{"compound": "GeBi2Se2Te2", "system": "neutral V_Bi center (next to 3 Se and 3 Te) in a sheet, 28-atom cell, chemical potentials of the pure elements", "method": "PBE", "formation energy [eV]": 1.35}
{"compound": "Mg5ZnO6", "space_group": "P31m", "system": "neutral V_O center (site 2 of 3), 36-atom cell, chemical potentials of the pure elements", "method": "MACE-MPA-0+D3(BJ) (machine-learned potential)", "formation energy [eV]": 6.88}
{"compound": "beta-Si3N4", "space_group": "P6_3/m", "system": "neutral Si_i center, N-rich limit, 28-atom supercell", "method": "PET-OMat-S (machine-learned potential)", "formation energy [eV]": 8.96}
{"compound": "MoSSe", "space_group": "P-6m2", "system": "neutral Li_i center, 36-atom cell, chemical potentials of the pure elements", "method": "MACE-MPA-0 (machine-learned potential)", "remark": "doubtful: it includes the strain energy of another functional's geometry", "formation energy [eV]": -1.52}